First-principles data

With MACE-MPA-0 (machine-learned potential), we obtain for AgCu8 (#139) an energy per atom referenced to the P-31m structure of -10.72 meV atom⁻¹.